Calculated properties

Crystal & Space group & System & Functional & Result \\
\hline
C3Nb2VW & R3m, rhombohedral & neutral tungsten-on-vanadium antisite (W_V), 28-site supercell & r2SCAN & mean radial displacement of the defect's first coordination shell (positive outward) 0.034 Å; max. displacement of host atoms 0.034 Å \\
La3CoGaS7 & P63 & neutral Cu interstitial, 24-atom cell & r2SCAN & net spin magnetisation per cell 5 μ_B; max. atomic spin moment ms 2.224 μ_B \\
F8Sn2Zr & C2/m, monoclinic & two-dimensional structure, N = 2 layers & HISS & ionisation energy 7.53 eV \\
Ru2Si & C2/m & neutral Ru vacancy (12-fold site), 36-atom cell & r2SCAN & mean radial displacement of the defect's first coordination shell (positive outward) 0.009 Å; max. displacement of host atoms 0.112 Å \\